Calculated properties

- amorphous MoO3 with 4.1 OH/nm² (model of the native oxide on Mo), reaction Ru(EtCp)2 → C14H17Ru* + H* (by C-H scission; Ru(EtCp)2 = bis(ethylcyclopentadienyl)ruthenium) at a full inhibitor layer of acetic acid (bound by AcOH + OH* → C2H3O2* + H2O; 4.1 per nm²), A = 1.46 nm² per cell: optB88-vdW//r²SCAN+rVV10 (remark: not checked against measurements; a structure isn't fully relaxed; one patch of a glass that a learned potential made; other bonds change too; the reference layer relaxed to a lower form) apparent barrier (transition state vs. separated reactants) -0.13 eV, transition-state energy difference between the inhibited and uninhibited surfaces (inhibited − uninhibited, each at its best site) 0.00 eV, ΔE_rxn (separated reactants → adsorbed products) -0.36 eV
- clean Ru(0001) surface, reaction Hf(NMe2)4 → C8H23HfN4* + H* (by C-H scission; Hf(NMe2)4 = tetrakis(dimethylamido)hafnium) at a full inhibitor layer of phenol (bound by phenol → C6H5O* + ½ H2; 2.5 per nm²), A = 1.57 nm² per cell: r²SCAN+rVV10 (remark: not checked against measurements) apparent barrier (transition state vs. separated reactants) -0.03 eV, ETS − EIS, with the adsorbed state as initial state (IS) 0.90 eV, transition-state energy difference between the inhibited and uninhibited surfaces (inhibited − uninhibited, each at its best site) 3.55 eV, ΔE_rxn (separated reactants → adsorbed products) -0.77 eV
- clean W(110) surface, reaction MoO2(acac)2 → C10H13MoO6* + H* (by C-H scission; MoO2(acac)2 = bis(acetylacetonato)dioxomolybdenum) at a full inhibitor layer of aniline (bound by aniline → C6H6N* + ½ H2; 2.7 per nm²), less one molecule per cell,, A = 1.48 nm² per cell: rev-vdW-DF2//r²SCAN+rVV10 (remark: not checked against measurements) apparent barrier (transition state vs. separated reactants) -3.40 eV, ETS − EIS, with the adsorbed state as initial state (IS) 0.92 eV, transition-state energy difference between the inhibited and uninhibited surfaces (inhibited − uninhibited, each at its best site) 2.02 eV, ΔE_rxn (separated reactants → adsorbed products) -4.13 eV
- amorphous HfO2 bearing 6.7 fluorine atoms per square nanometer, reaction MoO2Cl2 → MoO2Cl* + Cl* (with one of the surface's O pulled off it and onto the Mo in the product's settled form), A = 1.19 nm² per cell: ωB97M-V//r²SCAN+rVV10 (remark: r2SCAN+rVV10 missed its lab check on barriers; one patch of a glass that a learned potential made; the slab has a lower form) apparent barrier (transition state vs. separated reactants) -0.95 eV
- (2×1)-O/Mo(110) with 1/2 ML of O at 3-fold sites, reaction Ru(EtCp)2 → C14H17Ru* + H* (by C-H scission, on the surface's metal atoms; Ru(EtCp)2 = bis(ethylcyclopentadienyl)ruthenium) at a full inhibitor layer of (dimethylamino)trimethylsilane (bound by SiMe3(NMe2) → SiC3H9* + C2H6N*; 1.1 per nm²), A = 1.82 nm² per cell: optB88-vdW//r²SCAN+rVV10 (remark: not checked against measurements; an unconfirmed saddle; the inhibitors move aside, over an unknown barrier) apparent barrier (transition state vs. separated reactants) 0.38 eV, ETS − EIS, with the adsorbed state as initial state (IS) 1.47 eV, transition-state energy difference between the inhibited and uninhibited surfaces (inhibited − uninhibited, each at its best site) 0.76 eV
- clean (100) surface of TiN, reaction [C5H7N2]* + Ru(tmm)(CO)3 → [C5H7N2]Ru(tmm)(CO)2* + CO (Ru(tmm)(CO)3 = tricarbonyl(trimethylenemethane)ruthenium) at a full inhibitor layer of 1,3-dimethylimidazol-2-ylidene (bound by IMe → C5H7N2* + ½ H2; 3.4 per nm²), A = 1.78 nm² per cell: r²SCAN+rVV10 (remark: not checked against measurements; from a constrained structure, not a true saddle) apparent barrier (transition state vs. separated reactants) 3.35 eV
- Si(100)-(2×1) surface with one NH2 and one H per dimer and all NH2 groups aligned on one side of the row, reaction Si-H* + RuO4 → Si-(RuO4·H)*, A = 1.18 nm² per cell: HSE06-D3(BJ)//r²SCAN+rVV10 (remark: r2SCAN+rVV10 missed its lab check on barriers; a lower path may exist; its electronic state is in doubt) apparent barrier (transition state vs. separated reactants) -0.49 eV
- clean Pt(111) surface, reaction Hf(NMe2)4 → C8H23HfN4* + H* (by C-H scission; Hf(NMe2)4 = tetrakis(dimethylamido)hafnium) at a full inhibitor layer of pyridine (bound by pyridine → C5H4N* + ½ H2; 4.2 per nm²), less one molecule per cell,, A = 1.67 nm² per cell: rev-vdW-DF2//r²SCAN+rVV10 (remark: not checked against measurements) apparent barrier (transition state vs. separated reactants) 0.31 eV, ETS − EIS, with the adsorbed state as initial state (IS) 0.98 eV, transition-state energy difference between the inhibited and uninhibited surfaces (inhibited − uninhibited, each at its best site) 3.08 eV, ΔE_rxn (separated reactants → adsorbed products) -0.37 eV
- a-SiO2 (4.1 OH/nm²), reaction [C4H12NSi]* + CoCp(CO)2 → [C4H12NSi]Co(C5H5)(CO)* + CO (CoCp(CO)2 = dicarbonyl(cyclopentadienyl)cobalt) at a full inhibitor layer of bis(dimethylamino)dimethylsilane (bound by SiMe2(NMe2)2 + H* → SiC4H12N* + C2H7N; 2.1 per nm²), less one molecule per cell,, A = 1.45 nm² per cell: rev-vdW-DF2//r²SCAN+rVV10 (remark: not checked against measurements; one patch of a glass that a learned potential made; the reference layer relaxed to a lower form; the slab has a lower form) apparent barrier (transition state vs. separated reactants) 1.36 eV, ETS − EIS, with the adsorbed state as initial state (IS) 1.95 eV, ΔE_rxn (separated reactants → adsorbed products) 1.20 eV, ΔE_rxn (separated reactants → separated products) 1.34 eV
- bare TaN(100), cubic phase, distorted, reaction butanal → C4H7O* + H* (by C-H scission, on the surface's metal atoms), A = 1.54 nm² per cell: rev-vdW-DF2//r²SCAN+rVV10 (remark: r2SCAN+rVV10 missed its lab check on barriers; a lower path may exist; a structure isn't fully relaxed; its electronic state is in doubt; the ideal slab's distortion is peculiar to this cell) apparent barrier (transition state vs. separated reactants) -1.22 eV
- a-Al2O3 (7.2 OH/nm²), reaction O-[C3H9Si]* + MoO2(acac)2 → O-MoO(acac)2(O[C3H9Si])* (MoO2(acac)2 = bis(acetylacetonato)dioxomolybdenum) at a full inhibitor layer of (dimethylamino)trimethylsilane (bound by SiMe3(NMe2) + H* → SiC3H9* + C2H7N; 2.7 per nm²), A = 1.11 nm² per cell: optB88-vdW//r²SCAN+rVV10 (remark: not checked against measurements; one patch of a glass that a learned potential made; the slab has a lower form) apparent barrier (transition state vs. separated reactants) 0.68 eV, ETS − EIS, with the adsorbed state as initial state (IS) 1.86 eV, ΔE_rxn (separated reactants → adsorbed products) 0.01 eV
- hydroxylated (0001) face of hexagonal La2O3 at an areal OH density of 10.0 nm⁻², reaction [C6H6N]* + HfCl4 → Cl* + [C6H6N]HfCl3 at a full inhibitor layer of aniline (bound by aniline + OH* → C6H6N* + H2O; 3.3 per nm²), less one molecule per cell,, A = 1.20 nm² per cell: ωB97M-V//r²SCAN+rVV10 (remark: not checked against measurements; from a constrained structure, not a true saddle; the constraint may raise the top; the products lie above the transition state; the slab has a lower form; the surface has many forms, and lower ones may exist) apparent barrier (transition state vs. separated reactants) -1.44 eV
- native oxide of Co metal (wurtzite CoO(0001) model, 5.7 bridging OH groups per nm²), reaction [C4H9S]* + Ru(tmm)(CO)3 → [C4H9S]Ru(tmm)(CO)2* + CO (Ru(tmm)(CO)3 = tricarbonyl(trimethylenemethane)ruthenium) at a full inhibitor layer of butanethiol (bound by BuSH + OH* → C4H9S* + H2O; 5.7 per nm²), A = 1.40 nm² per cell: HSE06-D3(BJ)//r²SCAN+rVV10 (remark: not checked against measurements; from a constrained structure, not a true saddle) apparent barrier (transition state vs. separated reactants) 6.14 eV, ETS − EIS, with the adsorbed state as initial state (IS) 6.48 eV
- clean Cu(111) surface, reaction C4H9S* + H2 → Et2S + H* at a full inhibitor layer of diethyl sulfide (bound by Et2S → C4H9S* + ½ H2; 2.7 per nm²), A = 1.48 nm² per cell: r²SCAN+rVV10 (remark: this method missed its lab check on layers' densities and losses) apparent barrier (transition state vs. separated reactants) 0.47 eV, maximum barrier from a local minimum on the reaction path 0.78 eV, ΔE_rxn (separated reactants → adsorbed products) -0.98 eV
- amorphous WO3 with 4.1 OH per nm² (a model of tungsten's native oxide), reaction [C2H3O2]* + MoCl5 → Cl* + [C2H3O2]MoCl4 at a full inhibitor layer of acetic acid (bound by AcOH + OH* → C2H3O2* + H2O; 3.4 per nm²), 1.46 nm² cell: rev-vdW-DF2//r²SCAN+rVV10 (remark: not checked against measurements; from a constrained structure, not a true saddle; one patch of a glass that a learned potential made) apparent barrier (transition state vs. separated reactants) 0.89 eV, ETS − EIS, with the adsorbed state as initial state (IS) 1.86 eV
- clean Rh(111) surface, reaction Hf(NMe2)4 → C8H23HfN4* + H* (by C-H scission; Hf(NMe2)4 = tetrakis(dimethylamido)hafnium) at a full inhibitor layer of (dimethylamino)trimethylsilane (bound by SiMe3(NMe2) → SiC5H14N* + ½ H2; 2.0 per nm²), A = 0.99 nm² per cell: r²SCAN+rVV10 (remark: not checked against measurements; r2SCAN+rVV10's magnetism here may be an artefact) apparent barrier (transition state vs. separated reactants) -0.21 eV, ETS − EIS, with the adsorbed state as initial state (IS) 0.81 eV, transition-state energy difference between the inhibited and uninhibited surfaces (inhibited − uninhibited, each at its best site) 3.42 eV, ΔE_rxn (separated reactants → adsorbed products) -0.71 eV